elemental silicon, Cu interstitial, q = 0, S = 1/2, approximately T$_{d}$ symmetry | hybrid DFT (HSE06) (remark: probably depends on the cell's size) | net spin on all the Cu atoms: 0.10 electrons | net spin on all the Si atoms: 0.89 electrons
monoclinic hafnium dioxide [P2$_{1}$/c, monoclinic], Cu interstitial paired with Y at the Hf position, q = -1, S = 1/2, approximately C1 symmetry | PBEsol on HSE06 geometries (remark: this charge is never the stable one) | net spin on all the Cu atoms: 0.26 electrons | net spin on all the Hf atoms: 0.36 electrons | net spin on all the O atoms: 0.38 electrons | net spin on all the Y atoms: 0.00 electrons
zinc(II) oxide, Mg at the Zn position paired with Cu at the Zn position, q = 0, S = 1/2, approximately C1 symmetry | DD-PBE0 on HSE06 geometries | net spin on all the Cu atoms: 0.80 electrons | net spin on all the Mg atoms: 0.00 electrons | net spin on all the O atoms: 0.19 electrons | net spin on all the Zn atoms: 0.01 electrons